compound & space group & system & theory & remark & result \\
\hline
AlIn$_{2}$Se$_{2}$S & - & atomically thin sheet & PBE & doubtful & E$_{vac}$ − E$_{VBM}$ 5.95 eV \\
PbGe$_{3}$S$_{4}$ & - & atomically thin sheet & LDA & doubtful & conduction band minimum below the vacuum level 2.94 eV \\
HfTiN2 & C2 & neutral Ti vacancy (site 1 of 3), 36-atom cell & PBEsol & - & mean density of states in a window of roughly ±0.4 eV centred on E$_{F}$ 0.353 states/eV per atom \\
ordered Cd$_{0.75}$Hg$_{0.25}$Se & #7 & - & r2SCAN & - & average distance d$_{avg}$ from Hg to the 4 nearest atoms 2.681 angstrom \\
GaAl$_{3}$PAs$_{3}$(11$\bar{2}$0) & #160 & 10.0 Å thin film & PBE+D3(BJ) & - & E$_{vac}$ − E$_{VBM}$ 5.18 eV \\
In2AlP2As & P3m1 & - & PET-OMAD-S (machine-learned potential) & - & min. optical phonon freq. at Γ (imag. as negative) 41.11 cm-1 \\
Mg$_{2}$GeSiN$_{4}$ & #7 & - & optB88-vdW & doubtful: it includes the strain energy of another functional's geometry & formation energy -1.06 eV per atom \\
PdAgCu$_{2}$ & #123 & point defect $\mathrm{V_{Pd}}^{0}$, 32-atom supercell & PBE & - & mean density of states in a window of roughly ±0.4 eV centred on E$_{F}$ 0.300 states/eV per atom \\